{"compound": "LaTh₂PS₄", "space_group": "Pna2₁", "system": "gap: G0W0, wavelength: 589, thickness: 500", "method": "G0W0@r²SCAN", "calculated band gap by G0W0 to which the spectrum is moved [eV]": 1.50}
{"compound": "Cs₂NaInH₆", "space_group": "Fm3̄m", "system": "gap: G0W0, wavelength: 589, thickness: 500", "method": "G0W0@r²SCAN", "calculated band gap by G0W0 to which the spectrum is moved [eV]": 3.27}
{"compound": "Cs₅Na₃Br₈", "space_group": "Pmmm", "system": "gap: G0W0, wavelength: 589, thickness: 500", "method": "G0W0@r²SCAN", "calculated band gap by G0W0 to which the spectrum is moved [eV]": 6.38}
{"compound": "YIn3Cl6", "space_group": "P21", "system": "gap: G0W0, wavelength: 589, thickness: 500", "method": "G0W0@r²SCAN", "calculated band gap by G0W0 to which the spectrum is moved [eV]": 4.72}
{"compound": "YTh₂SiN₅", "space_group": "P4/ncc", "system": "gap: G0W0, wavelength: 589, thickness: 500", "method": "G0W0@r²SCAN", "calculated band gap by G0W0 to which the spectrum is moved [eV]": 2.99}
{"compound": "Ga5Al(BO3)6", "space_group": "P-1", "system": "gap: G0W0, wavelength: 265, thickness: 500", "method": "G0W0@r²SCAN", "calculated band gap by G0W0 to which the spectrum is moved [eV]": 7.60}